Computed values

formula	symmetry	method	electron-phonon coupling λ in r2SCAN
LuYAu2	Fm-3m, cubic	linear response in r2SCAN	0.55
SrRh6SiSb3	P-6m2, hexagonal	linear response in r2SCAN	0.22
Pd2GaSi	Fm-3m, cubic	linear response in r2SCAN	0.92
NaSn2	P6/mmm, hexagonal	linear response in r2SCAN	0.90
Ti2InN	R-3m	linear response in r2SCAN	0.61
Zr6RuPb2	P-62m, hexagonal	linear response in r2SCAN	0.93
Mg2PtCu	Fm-3m	linear response in r2SCAN	0.30
D022 TaPd3	-	linear response in r2SCAN	0.18
KNb4O6	P4/mmm, tetragonal	linear response in r2SCAN	0.60
NaPb4S5	I4/m	linear response in r2SCAN	0.59
diplatinum silicide	I4/mmm, tetragonal	linear response in r2SCAN	0.26
LaPtSb	P63mc	linear response in r2SCAN	0.21
AgTe2	Pa-3, cubic	linear response in r2SCAN	0.79
ReZn	P-6m2, hexagonal	linear response in r2SCAN	0.67
Mo2Al3B10	P6/mmm, hexagonal	linear response in r2SCAN	0.77
CuIn2	Fm-3m, cubic	linear response in r2SCAN	0.32